First-principles data

Formula	Space group	Case	Theory	Remark	Result
CrMnYSi₂	No. 119	-	PBEsol+DMFT	-	largest lasting moment of a d shell in the paramagnet 2.618 μB; largest instantaneous moment of a d shell 3.129 μB
TiNi	No. 139	-	PBEsol+DMFT	-	largest lasting moment of a d shell in the paramagnet 0.707 μB; largest instantaneous moment of a d shell 1.744 μB; mass enhancement of the quasiparticles 1.399
Ni₂B	No. 140	-	PBEsol+DMFT	-	largest lasting moment of a d shell in the paramagnet 0.073 μB; largest instantaneous moment of a d shell 1.040 μB
SnTi₈GeN₄O₂	No. 44	-	PBEsol+DMFT	-	largest lasting moment of a d shell in the paramagnet 0.139 μB; largest instantaneous moment of a d shell 1.551 μB; mass enhancement of the quasiparticles 1.218
Al₅CuPtCo	No. 99	-	PBEsol+DMFT	-	largest lasting moment of a d shell in the paramagnet 0.292 μB; largest instantaneous moment of a d shell 1.308 μB; mass enhancement of the quasiparticles 1.256
Ni₃Pd(112̄0) slab	No. 166	3.9 Å film	PBEsol+DMFT	-	largest lasting moment of a d shell in the paramagnet 0.750 μB; largest instantaneous moment of a d shell 1.043 μB; mass enhancement of the quasiparticles 4.328
CoRh₂	-	slab cut parallel to the (0001) plane, about 13 Å thick ({111} on the underlying cubic axes), with Ag for the outermost Rh	PBEsol+DMFT	-	largest lasting moment of a d shell in the paramagnet 0.936 μB; largest instantaneous moment of a d shell 1.673 μB; mass enhancement of the quasiparticles 1.992
Ti₈O₁₅	No. 2	-	PBEsol+DMFT	-	largest lasting moment of a d shell in the paramagnet 0.202 μB; largest instantaneous moment of a d shell 1.212 μB
CoFe₂Ge	No. 216	Al on the Ge site, 1 in 8	PBEsol+DMFT	-	largest lasting moment of a d shell in the paramagnet 2.499 μB; largest instantaneous moment of a d shell 2.715 μB
Ni₂Fe₃Mn₂(1 0 0) slab	No. 12	14.8 Å film	PBEsol+DMFT	not the ground state	largest lasting moment of a d shell in the paramagnet 2.321 μB; largest instantaneous moment of a d shell 2.899 μB
InTi₂N	No. 160	C on the N site, 1 in 7	PBEsol+DMFT	-	largest lasting moment of a d shell in the paramagnet 0.129 μB; largest instantaneous moment of a d shell 1.569 μB
FeB	No. 62	-	PBEsol+DMFT	-	largest lasting moment of a d shell in the paramagnet 0.806 μB; largest instantaneous moment of a d shell 1.845 μB; mass enhancement of the quasiparticles 2.199